Compound	Symmetry	Case	Functional	DOS within ~0.4 eV of EF [states/eV per atom]
hexagonal Ca-Y compound CaY3	P63/mmc	Ba-for-Ca substitution, 1 in 6	HSE06	1.503
Nb2V2C3	C2/m	Cr substituting for V, 10% Cr	r2SCAN	0.485
tetragonal barium iridium gallium nitride Ba2IrGaN	P4/mmm	-	HSE12s	0.522
tetragonal barium niobium oxide BaNb4O6	P4/mmm	Pb-for-Nb substitution (5-fold site), 6.25% Pb	r²SCAN+SOC	0.216